Simulation summary

amorphous HfO2 surface with 6.7 OH groups per nm², band of the O-H stretch of OH bonded to two Hf (the higher in wavenumber of 2 such; one mode per cell) at the reacting site after the step O-HfCl3* + H2O → O-HfCl2(OH)* + HCl (earlier: HfCl4 binds at O-H and loses Cl as HCl), 1.2 nm² cell / GGA-PBEsol (remark: such values missed their lab check in r2SCAN+rVV10; one small patch, and a learned potential made the glass; the product may have lower forms) / harmonic wavenumber: 3748 cm-1
hydroxylated (101) face of α-cristobalite SiO2 with 4.9 OH nm⁻² present as single silanols, band of the O-H stretch of OH bonded to Si (the higher in wavenumber of 2 such; one mode per cell) at the reacting site before the step La-O-H* + HfCl4 → La-O-HfCl3* + HCl (earlier: LaCp3 binds at O-H and loses Cp as CpH, then H2O replaces the grafted group's Cp with OH, releasing CpH (twice)), 1.6 nm² cell / r2SCAN+rVV10 (remark: such values missed their lab check in r2SCAN+rVV10; other bonds also changed, which the equation doesn't show) / harmonic wavenumber: 3837 cm-1 / anharmonic wavenumber (Morse estimate): 3652 cm-1 / harmonic wavenumber with D in place of H: 2794 cm-1